Crystal & Symmetry & Method & Result \\
\hline
trigonal SrVAsO6 & P-31c, No. 163 & DFT-r2SCAN & valence-band hole effective mass within the ab plane 5.6 m0; effective mass of holes in the c direction 4.5 m0 \\
Cr(Se2O5)(HSeO3) & Pnma & r2SCAN+U & hole mass along the a-axis 2.4 m0; effective mass of holes in the c direction 3.3 m0 \\
hexagonal Ba2Ge5Si3O18 & P-6, No. 174 & DFT-r2SCAN & valence-band hole effective mass within the ab plane 7.2 m0; effective mass of holes in the c direction 1.9 m0 \\
HgTiCl3 & P-1 & r2SCAN+U+rVV10 & hole effective mass at 14° from the normal to the ac plane 0.38 m0; mh* (7° from a) 0.42 m0 \\
rhombohedral Ba3LaBiS6 & R-3c, No. 167 & r2SCAN+rVV10 & valence-band hole effective mass within the ab plane 2.1 m0; effective mass of holes in the c direction 0.84 m0 \\
triclinic CaFeO3 & P-1, No. 2 & r2SCAN+U & hole effective mass at 6° from [11−1] 2.7 m0; hole effective mass at 18° from [1−1−1] 7.7 m0; hole effective mass at 8° from [101] 29 m0 \\
monoclinic La(OH)Br2 & P21/m, No. 11 & r2SCAN+rVV10 & b-axis hole mass mh,b 0.88 m0; hole band mass in a direction inclined at 11° to [001] 1.6 m0; valence-band hole effective mass at an angle of 11° to the reciprocal axis a* 2.2 m0 \\
monoclinic MnI2·2H2O & C2/m, No. 12 & r2SCAN+U+rVV10 & hole band mass in a direction inclined at 18° to [001] 0.59 m0; valence-band hole effective mass at an angle of 18° to the reciprocal axis a* 1.5 m0 \\